{"formula": "K3Na3Sc2In4O12", "sg": "C2/m", "xc": "AMSET (on r2SCAN's bands)", "electron mobility (μe) in the PD [cm²/Vs]": 103.1, "hole drift mobility in the photodiode [cm²/Vs]": 10.5}